Calculated properties

Calculations on an inhibitor layer of imidazole (bound by imidazole → C3H3N2* + ½ H2) on bare copper(111) (in-plane cell area 1.48 nm²) with RPBE//r2SCAN+rVV10 (remark: r2SCAN+rVV10 missed its lab check on layers' densities and losses) yield a reaction energy per added molecule from 4 to 4.7 per nm² of 0.76 eV, a reaction energy per added molecule from 4.7 to 5.4 per nm² of 1.67 eV, a reaction energy per added molecule from 5.4 to 6.1 per nm² of 1.72 eV and a reaction energy per added molecule from 6.1 to 6.7 per nm² of 3.77 eV.
With transition-state theory on CCSD(T)//PBE0-D3(BJ), we obtain for the gas-phase reaction BH2(OtBu) → BH2(OH) + Me2C=CH2 (remark: not checked against measurements) a decadic logarithm of k∞ in s⁻¹ at a temperature of 200 °C of -12.7, a decadic logarithm of k∞ in s⁻¹ at a temperature of 300 °C of -8.0 and a decadic logarithm of k∞ in s⁻¹ at a temperature of 400 °C of -4.7.
With r2SCAN ΔSCF, we obtain for an O atom (bonded to 2 Al at 1.83 to 1.91 Å and 1 Y at 2.26 Å; bonded to the added Y; 4.2 Å into the amorphous Al2O3 from the electrode's outer plane) at Y on Al's site (3.6 Å into the amorphous Al2O3 from the electrode's outer plane) in a stack of amorphous Al$_{2}$O$_{3}$ layer between (001)-oriented TiN electrodes with an additional 5.2 oxygen atoms per square nanometre (remark: atoms' shifts narrowly missed their lab check; one small model of the interface; the stack has a lower, rebuilt form; includes a wider rearrangement of the stack; atoms move off their sites) an O 1s binding energy shift with respect to the same atom without the defect of -0.10 eV.
With harmonic transition-state theory on optB88-vdW//rev-vdW-DF2, we obtain for the reaction (Cp)* → CHCHCHCHCH* on Rh(111) precovered with 4.0 CO per nm² (slab cell with a surface area of 1.01 nm²) (remark: the same calculation in rev-vdW-DF2 missed its lab check on clean surfaces' barriers) a log10 of the forward rate constant in s⁻¹ at 200 °C of 0.8, a log10 of the forward rate constant in s⁻¹ at 300 °C of 3.0, a log10 of the forward rate constant in s⁻¹ at 400 °C of 4.5 and a lg(k$_{rev}$/s⁻¹) at 300 °C of 7.5.
Calculations on the band of the antisymmetric C-H stretch of CH3 bonded to N (the lower in wavenumber of 2 such; 5 modes per cell) at the reacting site before the step O-Hf(C5H5)(NMe2)2* → O-HfH(C5H5)(NMe2)* + MeN=CH2 (earlier: HfCp(NMe2)3 binds at O-H and loses NMe2 as HNMe2) on α-cristobalite SiO$_{2}$(101) surface with 4.9 single silanol groups per nm² (1.6 nm² per periodic cell) with rev-vdW-DF2 yield a mean length of the bonds involved in the stretch of 1.108 Å.
With HISS, we obtain for S incorporated on the O sublattice ($\mathrm{S_{O}}$) in α-aluminium oxide in R$\bar{3}$c, No. 167 (total spin moment of 0 μB in the +4 charge state and 1 μB in the +3 charge state) (remark: it has rearranged away from the named sites; one charge is never the lowest (negative U); an unsure charge correction; the carrier changes its orbital on the way; from an extrapolated curve; such barriers missed their lab check, and real ones can be far lower) a classical activation energy for electron capture at charge +4, from the CC diagram of 0.99 eV.
Calculations on an O atom (bonded to 2 In and 1 Ga at 1.83 to 2.16 Å) (the higher in coupling of 2 such) in amorphous In-Ga-Zn oxide (In:Ga:Zn = 2:1:1) (defect-free, quenched sample 5) with DFT-r2SCAN (remark: such values missed their lab check; a learned potential made the glass) yield a ¹⁷O quadrupole coupling constant (C_Q) of 5.49 MHz and an EFG tensor asymmetry of 0.72.
Calculations on the reaction NH2N* → NHN* + H* on Ru(0001) with RPBE//rev-vdW-DF2 yield a forward barrier E$_{a}$,fwd, referenced to the adsorbed reactant of 1.06 eV.
Calculations on the gas-phase dissociative electron attachment e⁻ + CoMe(CO)2 → Co(CO)2 + CH3⁻ with r2SCAN-D4//ωB97X-D3(BJ) (remark: not checked against measurements; the double hybrid and the other functionals disagree) yield a reaction threshold energy from thermochemistry at 0 K of 1.91 eV.
Calculations on N incorporated on the O sublattice adjacent to Ti incorporated on the Ga sublattice ($\mathrm{N_{O}}$–$\mathrm{Ti_{Ga}}$) in monoclinic gallia (ground-state structure at each charge state q) with DD-r2SCAN (remark: the pair may not be bound; not checked against measurements) yield a defect relaxation volume in charge state +1 at E$_{F}$ = E$_{VBM}$ of 3.7 Å3 and a relaxation volume in charge state +1 with the Fermi level at the conduction band minimum of 10.9 Å3.
Calculations on LiPtIn$_{2}$ in Fm$\bar{3}$m, No. 225 (relaxed using the r2SCAN functional) with r2SCAN+SOC + Boltzmann transport with a constant mean free path (remark: the same calculation in r2SCAN missed its lab check) yield a 295 K ordinary Hall coeff. (low field, − for electrons, + for holes) of 2.69 ×10⁻¹⁰ m³/C.
Calculations on gaseous GaOCl⁺ (doublet, cation of: chlorooxogallium) with ωB97X-D3(BJ) yield a Ga Hirshfeld charge of 1.01 e, an O Hirshfeld charge of -0.08 e, a Cl Hirshfeld charge of 0.07 e, a spin population (Hirshfeld) of the gallium atom of 0.05, a spin population (Hirshfeld) of the oxygen atom of 0.95 and a spin population (Hirshfeld) of the chlorine atom of 0.00.
Calculations on the surface reaction AlH$_{2}$(N(CH$_{3}$)$_{2}$)(ads) → AlH$_{2}$(ads) + N(CH$_{3}$)$_{2}$(ads) on W(110) with optB88-vdW//rev-vdW-DF2 (remark: the same calculation in rev-vdW-DF2 missed its lab check) yield a forward barrier E$_{a}$,fwd, referenced to the adsorbed reactant of 0.47 eV and a transition-state energy relative to the gas-phase reactant of -2.83 eV.
With transition-state theory on rev-vdW-DF2//r2SCAN+rVV10, we obtain for the reaction GaCH3(g) + NH2* → NH(GaH(CH3))* (insertion in a surface bond) at a surface Al atom on otherwise H-covered AlN(0001) (H on three top atoms in four, a neighbouring Al bears H, 1.00 nm² cell) (remark: not checked against measurements; a higher saddle may lie on the way; an electron probably moves on adsorption; the surface has already gained unpaired spins; the surface rearranged as it relaxed) a log10 of the rate coefficient in s⁻¹ for crossing the barrier out of the adsorbed state at 1100 °C of 10.4, a log10 of the rate coefficient in s⁻¹ for crossing the barrier out of the adsorbed state at 1350 °C of 10.8 and a log10 of the rate coefficient in s⁻¹ for crossing the barrier out of the adsorbed state at 1600 °C of 11.2.
With rev-vdW-DF2 on r2SCAN+rVV10 geometries, we obtain for the reaction Si-H + NH3 → Si-NH2 + H2 of one molecule with one Si-H bond in hydrogenated a-SiC containing 42 atom % H (Si$_{40}$C$_{44}$H$_{60}$ supercell) (lowest identified by screening such bonds) (remark: barely checked against measurements; the glass is a bond-switching model; probably about 0.2 eV too low, to judge by coupled cluster on molecules) an energy of the activated complex relative to the free gas and the bare glass of 1.07 eV.
With HSE06 ΔSCF on r2SCAN geometries, we obtain for As incorporated on the O sublattice ($\mathrm{As_{O}}$) in monoclinic hafnium dioxide in P2$_{1}$/c, No. 14 (charge -1, on the O site with 3 Hf at 2.04 to 2.14 Å, atom: As with 5 Hf at 2.43 to 3.07 Å and 8 O at 2.73 to 3.07 Å, part of the defect) (remark: such values missed their lab check) an As 3d core-level binding energy shift relative to substitutional As on the Hf site in charge state +1 of -6.74 eV.
With rev-vdW-DF2//r2SCAN+rVV10, we obtain for the reaction Ru(tmm)(CO)3 → C7H5O3Ru* + H* (by C-H scission; Ru(tmm)(CO)3 = tricarbonyl(trimethylenemethane)ruthenium) at a full inhibitor layer of 3-hexyne (bound by hexyne → C6H9* + ½ H2; 3.4 per nm²) on bare Co(0001) (1.47 nm² cell) (remark: not checked against measurements) a ΔE$_{rxn}$ (separated reactants → adsorbed products) of 1.67 eV.
Calculations on the surface reaction CH$_{3}$_ads → CH$_{2}$_ads + H_ads on single-crystal Ir(111) with rev-vdW-DF2 (remark: not checked against measurements) yield a ΔE$_{r}$ (each adsorbed species calculated separately) of -0.09 eV.
With PBE0-D3(BJ)//ωB97X-D3(BJ), we obtain for the gas-phase electron-impact dissociative ionization e + Pd(OH)$_{2}$ → Pd(OH)⁺ + OH + 2e (remark: not checked against measurements) a reaction threshold energy from thermochemistry at 0 K of 11.37 eV.
Calculations on Y incorporated on the In sublattice ($\mathrm{Y_{In}}$) in ordered In$_{0.75}$Al$_{0.25}$As in P$\bar{4}$3m, No. 215 (atomically ordered alloy) with DFT-HSE06 yield a nearest-neighbour distance d$_{NN}$ of Y (neighbour: As), charge 0 of 2.74 Å and an off-center distance of the Y dopant, charge state 0 of 0.02 Å.
Calculations on a free-standing 0.96 nm diameter [111] nanowire of RuAl in Pm-3m (28 atoms per repeat, as Al14Ru14) with DFT-r2SCAN yield a broken-bond fraction of the ideal bulk-truncated structure (bulk bonds ≤ 3.1 Å) of 27 % and a fraction of undercoordinated atoms in the ideal bulk-cut structure of 71 %.
With DD-r2SCAN, we obtain for Cr incorporated on the Ga sublattice ($\mathrm{Cr_{Ga}}$) in indium gallium zinc oxide (InGaZnO$_{4}$) in P2/m, No. 10 (cation-ordered structure, total magnetic moment 2 μB for q = +1 and 3 μB for q = 0) an ε(1+/0) − E$_{v}$ of 2.24 eV and an E$_{c}$ − ε(1+/0) of 1.85 eV.
Calculations on B incorporated on the Si sublattice adjacent to a N vacancy defect ($\mathrm{B_{Si}}$–$\mathrm{Vac_{N}}$) in sinoite (disilicon dinitride oxide) (charge 0, C1 symmetry, local vibrational mode: the highest of 2, mainly a stretch of O-B) with RPBE at r2SCAN's lattice (remark: its lab check passed, but had no case like this; may lie within the host's longitudinal optical band) yield a harmonic wavenumber ν̃ of 1218 1/cm.
With PBEsol (partly with r2SCAN force constants) + T-matrix and Boltzmann transport, we obtain for P incorporated on the Sb sublattice ($\mathrm{P_{Sb}}$) in aluminium antimonide (AlSb) (charge state 0, 1×10²⁰ defects per cm³) (remark: the same calculation in r2SCAN missed its lab check) a lattice thermal conductivity at 300 K with a boundary scattering length of 20 nm of 3.81 W/(m K), a lattice thermal conductivity at 300 K with a boundary scattering length of 100 nm of 7.69 W/(m K) and a lattice thermal conductivity at 300 K with a boundary scattering length of 1000 nm of 15.3 W/(m K).
Calculations on an O atom (bonded to 3 Ga at 1.80 to 1.98 Å) in amorphous indium gallium oxide with an atomic In:Ga ratio of 1:5 (melt-quench model no. 2, without defects) with r2SCAN with semicore states (remark: such values missed their lab check; a learned potential made the glass) yield a ¹⁷O quadrupole coupling constant (C_Q) of 4.68 MHz.
With PBEsol + Boltzmann transport with a constant mean free path, we obtain for LuRh in Pm-3m (r2SCAN structure) (remark: the same calculation in r2SCAN missed its lab check; the mean Hall coefficient's sign depends on the scattering that is assumed) a 295 K ordinary Hall coeff. (low field, − for electrons, + for holes) of -0.625 ×10⁻¹⁰ m³/C.
Calculations on the etch step (*Ge)2(*GeH)GeH + HF(g) → (*Ge)(*GeH)GeHF + *GeH (HF breaking the Ge-Ge back bond) on H-terminated Ge(100)-(2×1) (one H per dimer atom) (A$_{cell}$ = 1.28 nm²) with transition-state theory on rev-vdW-DF2//r2SCAN+rVV10 (remark: r2SCAN+rVV10 missed its lab check on barriers) yield a log₁₀ of the barrier-crossing rate (s⁻¹ per free site) from the gas phase at 25 °C and 1 Torr of -19.0, a log₁₀ of the barrier-crossing rate (s⁻¹ per free site) from the gas phase at 250 °C and 1 Torr of -9.5, a log₁₀ of the barrier-crossing rate (s⁻¹ per free site) from the gas phase at 600 °C and 1 Torr of -4.3, a common logarithm of the rate coefficient in s⁻¹ for crossing the barrier from the adsorbed state at 25 °C of -13.0 and a common logarithm of the rate coefficient in s⁻¹ for crossing the barrier from the adsorbed state at 250 °C of -2.3.
With harmonic transition-state theory on optB88-vdW//rev-vdW-DF2, we obtain for the reaction of Ti(CH$_{3}$CH(CH$_{3}$)O)(NH$_{2}$)* with H* to form Ti(NH$_{2}$)* and CH$_{3}$CH(CH$_{3}$)OH* on N/Ti-terminated TiN(100) (remark: the same calculation in rev-vdW-DF2 missed its lab check on barriers) a log10 of the forward rate constant in site⁻¹ s⁻¹ at 200 °C and unit coverages of -14.5, a log10 of the forward rate constant in site⁻¹ s⁻¹ at 300 °C and unit coverages of -9.6, a log10 of the forward rate constant in site⁻¹ s⁻¹ at 400 °C and unit coverages of -6.2 and a log10 of the site-normalized backward rate constant in s⁻¹ at unit coverages, 300 °C of 10.0.
Calculations on the Al(CH$_{3}$)$_{3}$ adsorbate on the Al/Sc-terminated Al$_{3}$Sc(111) slab with a pre-existing Sc adlayer of 10.3 atoms nm⁻² (slab cell with a surface area of 1.16 nm²) with RPBE//rev-vdW-DF2 (remark: the same calculation in rev-vdW-DF2 missed its lab check on clean surfaces; the surface itself rearranges; the program warned about an electronic state) yield an E$_{ads}$ (negative if bound) of -1.83 eV and a coverage-induced change in adsorption energy from the clean surface (positive if weaker) of -1.63 eV.
Calculations on an O atom (bonded to 3 In; 3.80 Å from the defect) at an O vacancy holding two H (charge +2; as one H on metal and a hydroxyl; the missing O was bonded to 4 In; nearest metals In at 2.1 Å, In at 2.2 Å, In at 2.3 Å, In at 2.7 Å and In at 3.6 Å) in amorphous In-Ga-Zn oxide (In:Ga:Zn = 4:1:1) with LAK on r2SCAN geometries (remark: such values missed their lab check; a learned potential made the glass; includes a lasting rearrangement of the glass) yield a ¹⁷O quadrupole coupling constant (C_Q) of 5.20 MHz.
With ωB97M-V/SMD//B3LYP-D4, we obtain for the aqueous reaction with reactants HF and Si(OH)$_{3}$(OHfF$_{3}$) and products Si(OH)$_{4}$ and HfF$_{4}$ (1 molar in pure water, molecules treated as undissociated, explicit solvent omitted) (remark: checked against only a few measurements; the continuum hydrates HF too weakly) a change in Gibbs energy on reaction at 25 °C of -36.7 kJ mol⁻¹ and an electronic reaction energy ΔE of -25.7 kJ mol⁻¹.
With RPBE ΔSCF on r2SCAN+rVV10 geometries, we obtain for a Cl atom (bonded to Mo, and to 3 Mo of the surface) of intact adsorbed MoO2Cl2 on clean (110) surface of molybdenum (adsorption density 0.89 nm⁻²) (remark: not checked against measurements; partly dissociated, with a bond stretched by over 18%; at best metastable, as a reacted form is lower) a Cl 2p3/2 CLS vs. Mo-bonded Cl in gas-phase MoO$_{2}$Cl$_{2}$ (WF of the adsorbate-free surface added) of -2.47 eV.